First-principles data

Formula, Space group, System, Method, Remark, Result
Ba-Pd compound BaPd5, P6/mmm, r2SCAN-optimized geometry, r2SCAN + SOC, -, "product ρλ of resistivity and mean free path (constant mean free path, along a) 14.8 ×10⁻¹⁶ Ω m²; product ρλ of resistivity and mean free path (constant mean free path, along c) 8.12 ×10⁻¹⁶ Ω m²; product ρλ of resistivity and mean free path (constant mean free path, from the conductivity's mean over directions) 11.6 ×10⁻¹⁶ Ω m²"
single Sn_Si defect 5.1 Å beneath the Si-terminated PtSi(011) surface, -, lattice constants ordered b < a < c, r2SCAN+rVV10 on rescaled rev-vdW-DF2 geometries, the same calculation in rev-vdW-DF2 missed its lab check on pure metals, "substitution energy (Sn taken from solid α-Sn, Si returned to solid Si) 0.94 eV"
"aqueous conversion of [Pb(C4H4O6)(H2O)] (distorted seesaw, singlet, ligand bound by 1 alcohol OH and 2 carboxyl O, protonated at alcohol O and coordinated alcohol O) to [Pb(C4H4O6)(H2O)2] (square pyramidal, singlet, ligand bound by 1 alcohol OH and 2 carboxyl O, protonated at alcohol O and coordinated alcohol O)", -, "balanced by liquid water; ligand, in any protonation state: L-tartrate", PBE0-D3(BJ)/SMD//B3LYP-D4 with no outer waters, not checked against measurements, standard Gibbs energy change at 25 °C 12.6 kJ/mol
polar orthorhombic (Pca21) Hf0.5Zr0.5O2 with Sn on 6.25% of the cation sites, -, "(111) film at 0% biaxial strain, one quasi-random Hf15Zr15Sn2O64 cell, single domain, axis 1 the long one and 3 along the polarization as counted from fluorite", r2SCAN+rVV10, not checked against measurements, piezoelectric constant e33 -1.82 C/m²; piezoelectric constant e31 -2.18 C/m²; piezoelectric constant e32 -1.82 C/m²; piezoelectric constant e15 -0.34 C/m²; piezoelectric constant e24 0.58 C/m²
gaseous InMeEt, -, name: ethyl(methyl)indium, binary-encounter-Bethe (BEB) theory on Hartree-Fock orbitals with an ωB97M-V threshold, not checked against measurements, peak total electron-impact ionization cross section 13.3 Å²; electron energy at the peak of the ionization cross section 71 eV
"yttrium-doped HfO2 in the polar Pca2_1 phase, Y on 12.5% of cation sites with compensating V_O on 3.12% of O sites", -, "zero external stress, single Hf28Y4O62 SQS cell, concerted ferroelectric switching by O migration across the cation layers via Pbcm", PBEsol, not checked against measurements, "switching barrier 176.7 meV per formula unit; energy of the reversed state relative to the start, with the dopants left in place 19.9 meV per formula unit; spontaneous polarization (half the charge switched along c) 69.9 μC/cm²"
NiAs-type LaI, -, r2SCAN-optimized geometry, HSE06 + Boltzmann transport with a constant mean free path, "the same calculation in r2SCAN missed its lab check; the structure isn't fully relaxed; without dispersion, so weakly bound layers or chains may lie too far apart; so anisotropic that a polycrystal's value can lie far from the mean", apparent carrier density from the size of the mean Hall coefficient at 295 K 0.570 ×10²² cm⁻³; Hall mobility at 295 K per nm of mean free path 2.55 cm²/(V s)
amorphous indium gallium zinc oxide with an atomic ratio of In:Ga:Zn = 1:3:2, -, "O atom (bonded to 1 In and 2 Zn; 2.82 Å from the defect) at interstitial H (charge -1; as a hydroxyl; nearest metals Zn at 2.6 Å, In at 2.6 Å, In at 2.7 Å, Ga at 3.0 Å and Ga at 3.1 Å)", r2SCAN, "not checked against measurements; a learned potential made the glass; metals trap two of the electrons, and in HSE06 such forms are almost never as stable as charge +1; without the cell's charged background, about 0.2 eV higher per unit of positive charge; with the core hole its sign may differ", initial-state O 1s binding-energy shift (relative to its element's mean in the defect-free film) -0.82 eV; initial-state O 1s binding-energy shift (relative to the same atom without the defect) -0.38 eV
glassy SiO2, -, "one HCl molecule, passing through a ring of 7 Si and 7 O at one periodic cell's bottleneck, centred 2.22 Å from the nearest atom of the undisturbed structure, closest contact 2.04 Å between H of the gas and O of the glass", transition-state theory on r2SCAN+rVV10, not checked against measurements; a learned potential made the glass; may hold only below about 10^5 Pa; uncertain by an order of magnitude or more; a real film may be far more permeable, "log10 of the permeability in mol/(m s Pa) (that cell's, dilute gas, 25 °C) -39.1"
diamond-cubic Ge, Fd-3m, "substitutional nitrogen paired with oxygen in an interstitial position, energetically preferred configuration in each charge state", DD-r2SCAN, -, "relaxation volume (charge +1, Fermi level at the valence band top) -11.8 Å³; relaxation volume (charge +1, Fermi level at the conduction band bottom) -4.0 Å³; slope of the formation energy with tensile biaxial strain in the (001) plane (charge +1, Fermi level at the valence band top, minimum over orientations) 57 meV/%; slope of the formation energy with tensile biaxial strain in the (001) plane (charge +1, Fermi level at the valence band top, maximum over orientations) 77 meV/%; slope of the formation energy with tensile strain under uniaxial stress along [110] (charge +1, Fermi level at the valence band top, minimum over orientations) -4 meV/%; slope of the formation energy with tensile strain under uniaxial stress along [110] (charge +1, Fermi level at the valence band top, maximum over orientations) 73 meV/%"
monoclinic HfO2, P21/c, "As on O's site, charge 0, spin 1/2, on the O site with 3 Hf at a mean 2.08 Å, about C1 symmetry, nucleus: O with 3 Hf at 2.02 to 2.27 Å, 2.64 Å from the atom with the most spin", r2SCAN on HSE06 geometries, this charge is never the stable one; in a test radical the isotropic part was over 25% off the all-electron value, isotropic ¹⁷O hyperfine coupling a -22.9 MHz; axial ¹⁷O hyperfine coupling b (A∥ = a + 2b) -11.5 MHz
isolated neutral Te–I diatomic system, -, "lowest state found, head-on (180° c.m. scattering), c.m. energies", scalar-relativistic MP2, not checked against measurements, distance of closest approach (at 1 eV) 2.131 Å; distance of closest approach (at 3 eV) 2.039 Å; distance of closest approach (at 10 eV) 1.852 Å; distance of closest approach (at 30 eV) 1.609 Å; distance of closest approach (at 100 eV) 1.294 Å; distance of closest approach (at 300 eV) 1.019 Å
isolated neutral Mg–Ti diatomic system, -, "lowest state found, E(AB) − E(A) − E(B)", scalar-relativistic PBE0, not checked against measurements, interaction energy (1 Å apart) 67.76 eV; interaction energy (1.1 Å apart) 44.57 eV; interaction energy (1.2 Å apart) 29.59 eV; interaction energy (1.3 Å apart) 20.10 eV; interaction energy (1.4 Å apart) 14.09 eV; interaction energy (1.5 Å apart) 10.18 eV
bare Cu(111) surface relative to amorphous HfO2 with 6.7 OH nm⁻², -, "initial uptake of methoxo(methyl)bis(methylcyclopentadienyl)hafnium with no inhibitor, precursor pressure at the surface 10 Pa", transition-state theory on optB88-vdW//r2SCAN+rVV10 (no better than guessing on published processes), "r2SCAN+rVV10 missed its lab check on sticking probabilities; first steps on ideal surfaces, not a film's selectivity; one patch of a glass that a learned potential made; the limits are for a further step that takes 1 s or no time; this approach missed its lab check on selectivity; uptake on Cu(111) may be too high; uptake on HfO2 may be too low", lower limit of log10 of the uptake rate on Cu(111) over that on HfO2 (150 °C) -10.3; lower limit of log10 of the uptake rate on Cu(111) over that on HfO2 (250 °C) -9.7; lower limit of log10 of the uptake rate on Cu(111) over that on HfO2 (350 °C) -6.5; upper limit of log10 of the uptake rate on Cu(111) over that on HfO2 (150 °C) -1.0; upper limit of log10 of the uptake rate on Cu(111) over that on HfO2 (250 °C) -0.9; upper limit of log10 of the uptake rate on Cu(111) over that on HfO2 (350 °C) -0.9
Si2Cl6 adsorbed on the hydroxylated α-Al2O3 (0001) surface (15.3 bridging OH nm⁻²), -, "molecular adsorption, coverage 0.73 nm⁻²", r2SCAN+rVV10, "partly dissociated, with a bond stretched by over 18%; a bond of the surface opens", deformation energy of the surface 4.04 eV; deformation energy of the adsorbate 4.16 eV; interaction energy of the deformed adsorbate and surface -9.13 eV; nonlocal dispersion term of the adsorption energy -0.65 eV
isolated Ir adatom on Cu(110) under 1.5% biaxial tensile strain, -, -, transition-state theory on r2SCAN+rVV10, "not checked against measurements; the adatom is metastable, as it's lower once it enters or rearranges the surface", rate per path of hopping in the easiest direction (25 °C) 1800 s⁻¹; rate per path of hopping in the easiest direction (100 °C) 120000 s⁻¹; rate per path of hopping in the easiest direction (250 °C) 1.4e+07 s⁻¹; rate per path of hopping in the easiest direction (400 °C) 2e+08 s⁻¹
one Ge atom filling a monovacancy 2.5 Å beneath the Mo(111) surface, -, -, r2SCAN+rVV10 on rescaled rev-vdW-DF2 geometries, the same calculation in rev-vdW-DF2 missed its lab check on pure metals, "substitution energy (Ge taken from solid Ge, Mo returned to solid Mo) 0.51 eV; segregation energy (from the like site 5.2 Å deep, negative if this site is favored) 0.12 eV"
4H-SiC, P63mc, "Er on Si's site, 4H polytype, quasi-cubic (k) Si site, charge -1, no free-carrier scattering, 1e20 defects/cm³, averaged over directions", PBEsol (partly with r2SCAN force constants) + T-matrix and Boltzmann transport, "the same calculation in r2SCAN missed its lab check on dopants that give free carriers; the defect's scattering is probably a little low; from a small supercell, whose images affect the defect strongly", lattice thermal conductivity at 300 K (free paths limited by boundaries to 20 nm) 25.0 W/(m K); lattice thermal conductivity at 300 K (free paths limited by boundaries to 100 nm) 52.5 W/(m K); lattice thermal conductivity at 300 K (free paths limited by boundaries to 1000 nm) 79.0 W/(m K)
amorphous indium gallium zinc oxide with an atomic ratio of In:Ga:Zn = 2:2:1, -, "In atom (bonded to 6 O at 2.12 to 2.34 Å) (the lower in coupling of 2 such), sample 7, generated by quenching, no defect introduced", r2SCAN, "such values missed their lab check, which had only other elements; a learned potential made the glass", quadrupole coupling C_Q of ¹¹⁵In 123 MHz; field-gradient asymmetry η 0.57
interstitial F near the interface of amorphous HfO2 on amorphous InGa3Zn2O8, -, "0.1 Å into the amorphous HfO2 from interface 1, bonded to 1 Hf + 1 Zn at charge +1, bonded to 2 Hf + 1 Zn at charge -1", HSE06, one site in one model; this method missed its lab check; includes rebonding, vertical level above valence band of amorphous InGa3Zn2O8 (charge 0 to -1) 2.64 eV; relaxation energy after the vertical transition (charge 0 to -1) 1.38 eV; mass-weighted displacement ΔQ between the charge states (0/-1) 4.5 amu^½ Å
the gas-phase dissociative electron attachment e⁻ + SnOI2 → SnI2 + O⁻, -, -, ωB97M-V//ωB97X-D3(BJ), not checked against measurements, thermochemical threshold energy at 0 K 0.98 eV
"monoclinic (P21/c) ZrO2 with Y on 6.25% of the cation sites, Gd on 6.25% of the cation sites and compensating vacancies on 3.12% of the O sites", -, "stress-free, one quasi-random Zr28Y2Gd2O62 cell", r2SCAN+rVV10, -, monoclinic angle 98.8 degrees; volume per cation site 35.78 Å³
HfSiO4, I41/amd, molybdenum in an interstitial position, r2SCAN, -, "distance from the Mo atom to its nearest neighbour, O (charge -2) 2.15 Å; distance from the Mo atom to its nearest neighbour, O (charge -4) 2.16 Å"
amorphous Al2O3 between TiN(001) electrodes, -, Al atom (bonded to 3 O at 1.75 to 1.82 Å and 1 N at 1.89 Å; 2.1 Å into the amorphous Al2O3 from the electrode's outer plane) in a stack, r2SCAN ΔSCF, "atoms' shifts narrowly missed their lab check; one small model of the interface; the stack has a lower, rebuilt form; the oxide's binding energies are probably too high", "core-level Al 2p binding energy (from the Fermi level, calibrated to one measured line) 75.08 eV"